Computed values

Mg2LaCu9 in P63/mmc, hexagonal by DFT (LDA) -> N(E) within ~0.4 eV of E_F 0.419 states/eV per atom
B3N2P in P3m1 by TPSS -> N(E) within ~0.4 eV of E_F 0.053 states/eV per atom
Pt3Pd5Si8 in Pm, monoclinic by DFT-PBEsol -> N(E) within ~0.4 eV of E_F 0.253 states/eV per atom
CrNiO2 in P3m1, trigonal by AM05 -> N(E) within ~0.4 eV of E_F 0.775 states/eV per atom, spin polarization near E_F -44.27 %, largest single-site spin moment (m_max) 3.115 Bohr magnetons
MnNi in P4/mmm, tetragonal, at the lattice parameters of MnPd by DFT-PBE -> N(E) within ~0.4 eV of E_F 0.807 states/eV per atom, largest single-site spin moment (m_max) 3.747 Bohr magnetons
FePt2Ni9 in P4/mmm, tetragonal, (110) plane strained biaxially by +1% by DFT-PBEsol -> N(E) within ~0.4 eV of E_F 1.275 states/eV per atom, spin polarization near E_F -51.10 %, largest single-site spin moment (m_max) 2.841 Bohr magnetons, E_strained − E_unstrained 2.858 meV atom⁻¹, avg. in-plane stress (+ = tension) 4.259 GPa
PdSe2 in Pa-3, cubic, (110) plane strained biaxially by -1.5% by optB86b-vdW -> N(E) within ~0.4 eV of E_F 0.573 states/eV per atom
NbRu3O8 in Cmmm, orthorhombic, ε_[100] = -1.5%, uniaxial by DFT-PBE -> N(E) within ~0.4 eV of E_F 0.569 states/eV per atom, E_strained − E_unstrained 2.164 meV atom⁻¹, applied uniaxial stress (σ > 0 for tension) -2.881 GPa
TiTa3O8 in P2/m by vdW-DF2 -> N(E) within ~0.4 eV of E_F 0.446 states/eV per atom, spin polarization near E_F 16.76 %, largest single-site spin moment (m_max) 0.427 Bohr magnetons
TaC in P3m1, trigonal, under 2 GPa pressure by rev-vdW-DF2 -> N(E) within ~0.4 eV of E_F 0.402 states/eV per atom
Mo2Si5C7 in R3m, rhombohedral, (0001) plane strained biaxially by +2% by GFN1-xTB (tight binding) -> N(E) within ~0.4 eV of E_F 0.285 states/eV per atom
GaAl2As3 in Cmcm, orthorhombic, under 8 GPa pressure by DFT-PBE -> N(E) within ~0.4 eV of E_F 0.389 states/eV per atom
orthorhombic Co2P, (100) plane strained biaxially by +1.2% by DFT-PBEsol (remark: doubtful) -> N(E) within ~0.4 eV of E_F 0.897 states/eV per atom
Mo3CrN4 in C2/m, +0.5% uniaxial strain along [0001] by DFT-PBEsol -> N(E) within ~0.4 eV of E_F 0.541 states/eV per atom, largest single-site spin moment (m_max) 0.951 Bohr magnetons, E_strained − E_unstrained 0.437 meV atom⁻¹, applied uniaxial stress (σ > 0 for tension) 3.214 GPa
Fe3GaC in Pm-3m, spins ferromagnetic by DFT-PBEsol -> N(E) within ~0.4 eV of E_F 0.942 states/eV per atom, spin polarization near E_F -39.50 %, largest single-site spin moment (m_max) 1.090 Bohr magnetons
ordered VW0.5Mo0.5S4 in P-6m2, hexagonal, (0001) plane strained biaxially by -0.75% by rev-vdW-DF2 -> N(E) within ~0.4 eV of E_F 0.333 states/eV per atom, spin polarization near E_F -13.39 %, largest single-site spin moment (m_max) 0.604 Bohr magnetons, E_strained − E_unstrained 1.749 meV atom⁻¹, avg. in-plane stress (+ = tension) -1.907 GPa
FeB2 in P6/mmm by DFT-PBEsol -> N(E) within ~0.4 eV of E_F 0.655 states/eV per atom, spin polarization near E_F -37.98 %, largest single-site spin moment (m_max) 0.598 Bohr magnetons
MgTi2O4 in Fd-3m, cubic by DFT-PBEsol -> N(E) within ~0.4 eV of E_F 0.569 states/eV per atom
ordered TiTa1.5Nb1.5C2 in P3m1, trigonal, ε_[0001] = -1%, uniaxial by DFT-PBEsol -> N(E) within ~0.4 eV of E_F 0.579 states/eV per atom, E_strained − E_unstrained 1.519 meV atom⁻¹, applied uniaxial stress (σ > 0 for tension) -3.854 GPa
MgAu4S6 in R-3m by DFT (LDA) -> N(E) within ~0.4 eV of E_F 0.457 states/eV per atom
VZr in Pm-3m, -1.2% uniaxial strain along [001] by DFT-PBEsol (remark: doubtful) -> N(E) within ~0.4 eV of E_F 1.212 states/eV per atom
Ru2IrNiSi8 in P2/m, monoclinic, (001) plane strained biaxially by +1% by DFT-PBEsol -> N(E) within ~0.4 eV of E_F 0.428 states/eV per atom, E_strained − E_unstrained 1.276 meV atom⁻¹, avg. in-plane stress (+ = tension) 1.689 GPa
GaB5N3P3 in P3m1, trigonal by rev-vdW-DF2 -> N(E) within ~0.4 eV of E_F 0.269 states/eV per atom
ordered Ta0.25Nb0.75O2 in Pmmm, orthorhombic by WC -> N(E) within ~0.4 eV of E_F 0.465 states/eV per atom
PtRh2Ni3Al6 in Pmm2, orthorhombic, (100) plane strained biaxially by +4.5% by DFT (r2SCAN) -> N(E) within ~0.4 eV of E_F 0.382 states/eV per atom
Nb3AsP2 in Cm, monoclinic, (001) plane strained biaxially by +4.5% by DFT-PBE -> N(E) within ~0.4 eV of E_F 0.311 states/eV per atom
TaW2MoS8 in P3m1, trigonal, ε_[1-100] = +1.5%, uniaxial by r2SCAN+D3(BJ) -> N(E) within ~0.4 eV of E_F 0.165 states/eV per atom, E_strained − E_unstrained 2.720 meV atom⁻¹, applied uniaxial stress (σ > 0 for tension) 3.194 GPa
Ga3Al3N5P in P3m1, -1% uniaxial strain along [1-100] by DFT-PBE -> N(E) within ~0.4 eV of E_F 0.060 states/eV per atom, E_strained − E_unstrained 0.979 meV atom⁻¹, applied uniaxial stress (σ > 0 for tension) -2.459 GPa
Hf3Ti2MoN6 in Pm, monoclinic, (010) biaxial strain, ε_∥ = -2.4%, ε_⊥ = 0 by DFT (r2SCAN) -> N(E) within ~0.4 eV of E_F 0.352 states/eV per atom, avg. in-plane stress (+ = tension) -17.91 GPa
PtNi3Si8 in Cmmm, orthorhombic by DFT (r2SCAN) -> N(E) within ~0.4 eV of E_F 0.272 states/eV per atom
Ge2SbGaTe5 in P3m1, P3m1 order with 20% unlike pairs by rev-vdW-DF2 -> N(E) within ~0.4 eV of E_F 0.345 states/eV per atom
ReWMoO9 in P2/m, monoclinic, at the lattice parameters of CrWMoO9 by DFT-PBE -> N(E) within ~0.4 eV of E_F 0.126 states/eV per atom